Simulation summary

magnesium nickel nitride (MgNiN) (P4/mmm), (110) face, 11.0 Å film
functional: PBEsol+DMFT
calculated Eg: 0.00 eV

Tl2InN3O6 (C2)
functional: vdW-DF
calculated Eg: 1.58 eV

Bi4Se3O4 (Amm2)
functional: SevenNet-l3i5 (machine-learned potential)
G_Hill: 13.67 GPa
E_VRH: 38.65 GPa
Poisson's ratio (Voigt–Reuss–Hill average): 0.414
vL (polycrystal): 3.301 km s⁻¹
S-wave velocity of the polycrystalline material: 1.267 km s⁻¹
elastic Debye temperature θD: 157.2 K

Mg3Y3PtCuZn (P3)
functional: HSE
DOS within ~0.4 eV of EF: 0.656 states/eV per atom

As2SSe2 (R-3m), sheet, 3 layers
functional: PBEsol+D3(BJ)
cleaving energy: 0.73 J m⁻²

intermetallic Rh2Pd (P-3m1), (0001) face, 13.2 Å film
functional: GGA-PBEsol
surface energy: 2.64 J m⁻²

TiRu2Ni2Al3 (Amm2)
functional: HSE
E_f: -0.84 eV/atom

intermetallic MgAgCuIn (F-43m), (110) face, 9.2 Å film
functional: HSE
remark: doubtful
DOS within ~0.2 eV of EF: 0.285 states/eV per atom

intermetallic MoFe2Al (Fm-3m)
functional: PET-OMat-S (machine-learned potential)
remark: not the ground state
E_f: -0.19 eV/atom

intermetallic AuAg14Bi (Amm2), neutral Ag monovacancy (site 3 of 7), 32-atom cell, from the pure elements
functional: r²SCAN
defect formation enthalpy ΔHf: 0.63 eV

intermetallic BaMgZn2Al2 (P-3m1), Ga at the Zn position, 1 in 8
functional: BEEF-vdW
substitutional energy: -0.20 eV

Y2CI2 (R-3m), neutral C vacancy, 35-atom cell
functional: r2SCAN+D3(BJ)
mean outward NN displacement Δr around the defect: 0.164 angstrom
displacement d_max of the most displaced host atom: 0.174 angstrom